Calculated properties

formula & symmetry & case & theory & remark & result \\
\hline
Pb$_{8}$S$_{4}$SeTe$_{3}$ & P$\bar{1}$, #2 & neutral Se-on-Pb antisite defect (site 1 of 4), 32-atom host supercell, chemical potentials taken from the elemental phases & r²SCAN+rVV10 & doubtful: it includes the strain energy of another functional's geometry & formation energy 2.24 eV \\
Sr3Al2Sn2 & Immm & (100) surface, 6.7 Å film & rev-vdW-DF2 & - & density of states within about 0.2 eV of the Fermi energy 0.796 states/eV per atom \\
Ag4Cu & P4/mmm & Mg substituting for Ag (site 5 of 5), 6.25% Mg & DFT (r2SCAN) & - & a 2.877 Å; c 19.50 Å; average distance from the dopant site to its 12 nearest neighbors 2.833 Å; volume change per atom 0.074 % \\
CrMn$_{2}$Ga(110) surface & P4/mmm, #123 & 8.0 Å thick & vdW-DF2 & doubtful: it includes the strain energy of another functional's geometry & specific surface energy 1.88 J/m² \\
LiMgBN$_{2}$ & I$\bar{4}$m2, #119 & - & DFT (LDA) & - & computed largest gap near E$_{F}$ 2.538 eV; computed electronic gap between occupied and empty levels 2.538 eV \\
tetragonal Rh$_{2}$CoSb & - & - & DFT (r2SCAN) & - & E$_{f}$ -0.25 eV atom⁻¹ \\
Y$_{3}$Se$_{2}$S$_{2}$ & C2/m, #12 & - & MACE-MPA-0 (machine-learned potential) & - & lowest zone-center optical phonon frequency (negative if imaginary) 75.61 cm⁻¹ \\
Pd$_{2}$AlS$_{3}$ & Cm, #8 & - & PET-MAD-S 1.6 (machine-learned potential) & - & volume 19.1 A^3/atom \\
Ni$_{3}$Sb$_{2}$As$_{2}$(010) surface & P2$_{1}$/c, #14 & 9.5 Å thick & DFT (PBEsol) & - & computed electronic band gap 0.00 eV \\
CaPd$_{2}$GeSi & P4/nmm, #129 & neutral Pd vacancy (5-fold site), 30-atom host supercell, chemical potentials taken from the elemental phases & DFT (PBEsol) & - & formation energy 1.65 eV \\
FeRu$_{2}$Ni$_{2}$Cu & C2, #5 & - & v2-sregTM & not the ground state & density of states within about 0.4 eV of the Fermi energy 1.252 states/eV per atom; DOS spin polarization near E$_{F}$ 4.43 %; maximum local spin moment 2.196 Bohr magnetons \\
Au$_{2}$Cu$_{3}$ & P4/m, #83 & Pt substituting for Au, sublattice concentration 1/12 & r²SCAN+rVV10 & doubtful: it includes the strain energy of another functional's geometry & substitutional energy -0.44 eV \\